Computed values

[ωB97M-V//ωB97X-D3(BJ)] gas-phase dissociation Ti(OiPr)2⁻ → Ti(OiPr)⁻ + OiPr (remark: not checked against measurements): dissociation energy at 0 K = 4.81 eV
[HSE06 (relaxed in HSE06)] N on O's site in amorphous In-Zn oxide (In:Zn = 1:5), at an O site originally bonded to Zn at 1.94 Å, In at 2.09 Å, In at 2.25 Å (remark: a learned potential made the glass; not checked against measurements, and a related check on crystals missed; one site in one model; may include the glass's own relaxation): effective correlation energy U = -0.83 eV